Computed values

Sc2Ti3Si4 [P2_1/c] was studied in r2SCAN, where its shear modulus equals 91 GPa and its Young's modulus equals 220 GPa.

Within r2SCAN+U, Li2CoSiO4 [Pna21] is found to have a shear modulus of 47 GPa and a Young's modulus of 122 GPa.

zirconium digermanide (ZrGe2) [Cmcm] was studied in r2SCAN, where its shear modulus equals 79 GPa and its Young's modulus equals 193 GPa.

CaMg4Zn [Pmma] was studied in r2SCAN, where its shear modulus equals 20 GPa and its Young's modulus equals 50 GPa.

MgFeCr4O8 [F-43m] was studied in r2SCAN+U, where its shear modulus equals 72 GPa and its Young's modulus equals 192 GPa.

Within r2SCAN, SrCl4 [P-1] is found to have a shear modulus of 5 GPa and a Young's modulus of 14 GPa.

Within r2SCAN, ScAl2 [I4_1/amd] is found to have a shear modulus of 56 GPa and a Young's modulus of 137 GPa.

Hf5Ge3N [P6_3/mcm] was studied in r2SCAN, where its shear modulus equals 105 GPa and its Young's modulus equals 261 GPa.

Within r2SCAN, Y2Os3B5 [C2] is found to have a shear modulus of 85 GPa and a Young's modulus of 221 GPa.

rock-salt YTe [Fm-3m] was studied in PBEsol, where its shear modulus equals 24 GPa and its Young's modulus equals 64 GPa.

manganese(II) bromide (MnBr2) [P-3m1] was studied in r2SCAN+U+rVV10, where its shear modulus equals 12 GPa and its Young's modulus equals 30 GPa.

Within r2SCAN, SrLaSi4 [I-4m2] is found to have a shear modulus of 48 GPa and a Young's modulus of 117 GPa.